Computed values

Crystal	Symmetry	System	Functional	Remark	Smallest-magnitude principal value of the ⁶⁹Ga hyperfine tensor [MHz]	Gallium-69 hyperfine parameter along the principal axis of second-strongest coupling [MHz]	Principal value of A(⁶⁹Ga) with the greatest magnitude [MHz]
zinc-blende GaAs	F-43m	substitutional Pd on the Ga site, charge 0, spin 3/2, about Td symmetry, nucleus: Ga with 4 As at 2.45 Å, 6.92 Å from the atom with the most spin, mean of 12 alike	HSE06	the ground state is unsure; the isotropic part lacks core polarization	0.45	0.45	0.93
wurtzite GaN	P6₃mc	substitutional Re on the Ga site, charge +1, spin 1/2, about Cs symmetry, nucleus: Ga with 4 N at 1.94 to 1.98 Å, 3.28 Å from the atom with the most spin, mean of 2 alike	HSE06	the isotropic part lacks core polarization	35.4	36.3	46.1
monoclinic Ga₂O₃	-	interstitial O complexed with substitutional Zr on the Ga site, charge 0, spin 1/2, on the Ga site with 6 O at a mean 2.00 Å, about C1 symmetry, nucleus: Ga with 4 O at 1.83 to 1.89 Å, 2.38 Å from the atom with the most spin	HSE06	this charge is never the stable one; the isotropic part lacks core polarization	-40.7	-41.6	-44.6
InGaZnO4	P2/m	Ga on Zn's site next to Li on Zn's site, Ga and Zn ordered in rows, charge +1, spin 1/2, about C1 symmetry, nucleus: Ga with 5 O at 1.87 to 2.12 Å, 1.92 Å from the atom with the most spin	HSE06	the isotropic part lacks core polarization	-79.5	-81.1	-83.9
HfZrO₄	Pc	substitutional Ga on the Hf site complexed with substitutional Ga on the Hf site, polar orthorhombic phase, Hf and Zr in alternate (001) planes, charge -1, spin 1/2, about C1 symmetry, nucleus: Ga with 4 O at 1.90 to 1.97 Å, part of the defect, 2.7 Å from the atom with the most spin	HSE06	this charge is never the stable one; the isotropic part lacks core polarization	-18.4	-19.7	-19.9
bixbyite In2O3	Ia-3	Ga on In's site next to Mo on In's site, charge +1, spin 1, on the In site with 6 O at a mean 2.18 Å and the In site with 6 O at a mean 2.19 Å, about C1 symmetry, nucleus: Ga with 6 O at 2.00 to 2.24 Å, part of the defect, 3.35 Å from the atom with the most spin	HSE06	the isotropic part lacks core polarization	57.2	57.4	61.1